DFT results

We ran DFT-PBEsol on UNi2Si2 (I4/mmm) and found that its magnetization M is 0.00 μB per atom.
We ran DFT-r2SCAN on Cu2InAlS2Se2 (P1) and found that its hole effective mass mh* harmonically averaged over directions is 0.507 mₑ.
When SnGe (P63mc) is calculated with PET-OMAD-S (machine-learned potential), the formation enthalpy is 0.04 eV atom⁻¹.
We ran MS1 on C18H4F4N4Se4 (P-1) and found that its hole effective mass mh* harmonically averaged over directions is 2.751 mₑ.
When Mn5Co6Zn (Cmmm) is calculated with DFT-r2SCAN, the magnetization M is 1.63 μB per atom.
We ran DFT-r2SCAN on Nb2Co2SiGe (P-4m2) and found that its effective mass of electrons is 0.25 mₑ.
We ran DFT-PBEsol on Si3GeC6 (Cm) and found that its optical absorption threshold at 10 per micron is 3.333 eV, its reflectivity at 589 nm is 26.36 %, its refractive index n (λ = 589 nm) is 3.110, its extinction coefficient at 589 nm is 0.036, its refractive index n (λ = 193 nm) is 3.579 and its extinction coefficient at 193 nm is 2.145.
When Hf2S (P63/mmc) (-1.6% uniaxial strain along [1-100]) is calculated with HSE12s+SOC, the calculated band gap is 0.00 eV.
When Zr4BN3 (Pm-3m) is calculated with DFT-r2SCAN, the length of lattice vector a is 4.656 Å, the volumetric mass density is 6.872 g/cm³, the average nearest-neighbor distance is 2.328 Å, the shortest bond length from N to its first coordination sphere is 2.328 Å and the longest N–neighbour distance in the first coordination sphere is 2.328 Å.
We ran DFT (LDA) on Ga5AsSb4 (I-4) ((110)-plane biaxial strain: +1.5%, cell clamped out of plane) and found that its calculated band gap is 0.00 eV. Experiment gives unstrained GaAs0.2Sb0.8 (alloy, F-43m) a band gap of 0.68 eV (polycrystal, 300 K, optical).
When NpP2 (P4/nmm) is calculated with PET-OMat-S (machine-learned potential) (remark: without LO-TO splitting), the highest Γ-point phonon frequency is 299 cm-1.
We ran DFT-HSE06 on LuSeH (P-6m2) and found that its formation enthalpy is -1.53 eV atom⁻¹.